First-principles data

We ran one-shot HSE06 on r²SCAN+rVV10 orbitals and geometries on a t-ZrO₂ (112) slab in vacuum (P42/nmc, 8 cation layers) (indexed on a 3.6 × 3.6 × 5.2 Å cell, with 3 NH3 taken up on each face per 37 Å² cell) (remark: not checked against measurements; it may have no barrier to the lower form; some molecules are loosely bound and turn easily; sensitive to the arrangement of H; only metastable) and found that its change in ionisation energy from the bare film (from the bulk band edge, mean of both faces) is -0.75 eV.

We ran r2SCAN on an O atom (bonded to 2 Ga and 1 Zn; 3.65 Å from the defect) at interstitial H (charge -1; as H on metal; nearest metals Zn at 1.6 Å, Ga at 1.8 Å, Zn at 2.8 Å, Zn at 2.9 Å and Ga at 2.9 Å) in a-InGaZnO (In:Ga:Zn = 1:3:2) (remark: such values missed their lab check; a learned potential made the glass; usually not the lowest form at this charge) and found that its quadrupole coupling C_Q of ¹⁷O is 5.62 MHz and its field-gradient asymmetry η is 0.60.

We ran r²SCAN on r²SCAN+rVV10 geometries on a C atom (in C5H7O2; bonded to O and 2 C; one of 2 alike) of reacted acetylacetone (enol) (split into C5H7O2 (on Mo) and H (on Mo)) on O(2×1)/Mo(110) with threefold-hollow adsorption at θ_O = 0.5 (coverage 0.89 per nm²) (remark: other products may be lower) and found that its Bader charge of C (ground state) is 0.63 e, its Bader charge of C (with the core hole, counting its charge) is -0.53 e and its adsorbate's gain of Bader electrons with the core hole (which overstates the charge transfer) is 1.13.

When a 4-atom Co cluster on Ag(111) (lowest heaped or upright form) is calculated with r²SCAN+rVV10, the shortest Co-Co distance within the cluster is 2.27 Å, the shortest distance to a surface Ag atom is 2.60 Å, the net Bader charge on the cluster is 0.48 e, the net Hirshfeld spin moment on the cluster is 8.5 μB and the adhesion energy against the free cluster frozen in this shape (positive if bound) is 5.39 eV.

When a copper-on-tantalum substitution in tetragonal Ta₄N₅ (I4/m) (rich limits set by the pure elements or spontaneous vacancies, ignoring other compounds) is calculated with RPBE on r²SCAN geometries (remark: not checked against measurements), the solution energy (Ta-rich, Cu from bulk Cu) is 3.28 eV and the solution energy (N-rich, Cu from bulk Cu) is 1.52 eV.

When the gas-phase reaction Ir(acac)(cod) → Ir(cod) + acac (acac: acetylacetonate, cod: 1,5-cyclooctadiene) is calculated with a collision-limit estimate on PBE0-D3(BJ) with Lindemann falloff (remark: not checked against measurements), the log10 of an upper bound on the rate constant in s⁻¹ (300 °C, in 100 Pa of N2) is -22.1.

We ran r2SCAN on a freestanding (100) thin film (t = 5.01 nm) of cubic Cu (Fm-3m) (28 atomic layers, 300 K, current along [001]) (remark: not checked against measurements) and found that its ballistic conductance per width (Fermi level shifted by -0.2 eV) is 67.7 G₀/nm, its ballistic conductance per width (Fermi level shifted by -0.1 eV) is 68.9 G₀/nm, its ballistic conductance per width (Fermi level shifted by +0.1 eV) is 70.9 G₀/nm and its ballistic conductance per width (Fermi level shifted by +0.2 eV) is 71.1 G₀/nm.

When the aqueous cleavage of the Si-C bond of Si(OH)2F-CH3 (a cluster model of a low-k organosilicate) by OH⁻ (3 further explicit waters, etchant at 1 mol/L, associative path) is calculated with PBE0-D3(BJ)/SMD//B3LYP-D4 (remark: this method missed its lab check; the change with temperature is unreliable), the log10 of the Eyring rate per bond in s⁻¹ (80 °C, 1 mol/L of etchant) is -7.8.